Computed values

Formula & System & Theory & Remark & Result \\
\hline
beta-gallium oxide & potassium substitutional on gallium, charge -2, on the Ga site with 6 O at 1.94 to 2.07 Å, atom: Ga with 4 O at 1.76 to 1.87 Å, 3.4 Å from the defect & r2SCAN & - & Bader charge of Ga (ground state) 1.91 e; change in the Bader charge of Ga (from the perfect crystal) 0.00 e \\
clean GaN(10-10) & surface Ga atom (bonded to 3 N, and to N of the adsorbate; level with the adsorbate-free surface's top heavy atom; Ga-N 1.87 to 1.96 Å, Ga-adsorbate N 2.01 Å) beside intact adsorbed Ti(NMe2)4, at a coverage of 1.01/nm² & r2SCAN on r2SCAN+rVV10 geometries & partly dissociated, with a bond stretched by over 18% & Bader charge of Ga (ground state) 1.62 e; Bader charge of Ga (with the core hole, counting its charge) 1.93 e \\